First-principles data

Task: estimate the SevenNet-l3i5 (machine-learned potential) result for Sn2Ge5Se3Te4 (space group Cm) (+1% biaxial strain in the (100) plane).
Answer: volume per atom 28.8 Å³ per atom

Task: estimate the TPSSh result for Bi₃SbSeTe₅ (space group R3m).
Answer: calculated Eg 0.80 eV